First-principles data

rhombohedral CdZnSn2O6 (R3) (-0.5% [11-20] uniaxial strain) was studied in PBEsol, where its strain-induced change in total energy equals 0.224 meV atom⁻¹ and its axial stress under uniaxial loading (tensile positive) equals -0.945 GPa.

Within PBEsol, orthorhombic VTa2NbO8 (Cmmm) ((010) plane strained biaxially by -3%, remaining dimensions unchanged) (remark: doubtful) is found to have a strain-induced change in total energy of 42.12 meV atom⁻¹.

LiBO2 (P21/c) (-2.25% uniaxial strain along [001]) was studied in PBEsol, where its effective mass of electrons equals 0.62 mₑ.

Within PBE, Li2BiNbO6 (R-3) (at 8 GPa) is found to have a (V − V0)/V0 of -5.725 %.